{"formula": "(001)-oriented orthorhombic LaSeCl surface", "sg": "Pnma, orthorhombic", "case": "terminated by Se over La, from the bulk band edges", "xc": "r2SCAN+rVV10", "electron affinity [eV]": 3.7}
{"formula": "(100)-oriented pyrite iron disulfide surface", "sg": "Pa-3, cubic", "case": "terminated by S over Fe, from the bulk band edges", "xc": "DFT-r2SCAN", "electron affinity [eV]": 4.5}
{"formula": "(010)-oriented monoclinic TlGaI4 surface", "sg": "P21/c, monoclinic", "case": "terminated by I (out of GaI) over I, I, Ga (out of GaI), I, Tl, Tl, I, GaI, I, I, I, I, GaI and I, from the bulk band edges", "xc": "r2SCAN+rVV10", "electron affinity [eV]": 3.7}
{"formula": "(101)-oriented triclinic AgBi2F12 surface", "sg": "P-1, triclinic", "case": "terminated by F over F and F, from the bulk band edges", "xc": "DFT-HSE06", "electron affinity [eV]": 7.8}